Task: estimate the r2SCAN result for AuMg<sub>2</sub>Sc in F-43m.
Answer: mean imaginary part of the interband dielectric function from 800 to 2500 nm 33